* Cd2Si2P3Sb [C2], fixed Cd2Si2P3As cell: r2SCAN+D3(BJ)-ATM (remark: doubtful) mean electronic relative permittivity 10.82, long-wavelength refractive index (mean over directions) 3.289
* MgZnTe2 [P-4m2], (001) biaxial strain, ε = -2.25%: BLYP mean electronic relative permittivity 6.856, long-wavelength refractive index (mean over directions) 2.619, birefringence (extraordinary less ordinary index) -0.031